Calculated properties

## Cu4ZrTe4 (space group I-42m)
DFT (r2SCAN) results
compression modulus: 55 GPa

## MgBeSn2Sb4 (space group I-4)
r2SCAN+rVV10 results
shear modulus μ: 24 GPa
Young's modulus: 62 GPa